Computed values

W on Ga's site with added H near the interface of amorphous SiO2 on β-Ga2O3(-201), 2.6 Å into β-Ga2O3 from interface 1
functional: r2SCAN meta-GGA
remark: one site in one model; not checked against measurements
binding energy (positive if bound) relative to interstitial H 5.2 Å into the β-Ga2O3 (Fermi level at the VBM of β-Ga2O3): -0.98 eV
binding energy (positive if bound) relative to interstitial H 5.2 Å into the β-Ga2O3 (Fermi level at mid-gap of β-Ga2O3): -0.65 eV